hexagonal vanadium mononitride (space group P-6m2), substitutional Pd impurity at the vanadium site by DFT (r2SCAN) -> QTAIM atomic charge q(Pd) 0.30 e, local magnetic moment on Pd 0 μB, relaxation volume 4.7 Å³, minimum Pd-N distance 2.20 angstrom, minimum Pd-V distance 2.61 angstrom